Compound  Space group  System  Functional  Remark  Result
MnCd7As16  C2  close pair  DFT-r2SCAN  -  total magnetic moment per cell 10 μB; largest on-site spin moment 4.475 μB; energy of the pair relative to the two isolated defects -0.007 eV
rock-salt tin(II) telluride  Fm-3m  Nb incorporated on the Sn sublattice (Nb(Sn)), 1 in 16  DFT-PBEsol  -  total magnetic moment per cell 3 μB; largest on-site spin moment 1.894 μB
niobium diselenide (NbSe₂)  P-6m2  Ti incorporated on the Nb sublattice (Ti(Nb)) (site 3 of 3), 1 in 12  r2SCAN+D3(BJ)  doubtful: the cells may be in different spin or electronic states, so their differences needn't come from the stated change  total magnetic moment per cell 2.052 μB
TlCs₂As  P2₁/m  Hg incorporated on the Tl sublattice (Hg(Tl)), 25% Hg  N12-SX  doubtful: a missing or small moment may come from starting with too little spin, or none  total magnetic moment per cell 0.000 μB; largest on-site spin moment 0.000 μB